Calculated properties

CePbRb2S4 (space group P2/m, No. 10) | r2SCAN+rVV10 | mean atomic volume 29.0 A^3/atom
Mn3SbO8 (space group P63mc) | r2SCAN+U | mean atomic volume 11.2 A^3/atom
Pb2CrF6 (space group P-1) | r2SCAN+U | mean atomic volume 14.6 A^3/atom
ordered NaBr0.75Cl0.25 (space group Pm-3m, No. 221) | r2SCAN+rVV10 | mean atomic volume 24.7 A^3/atom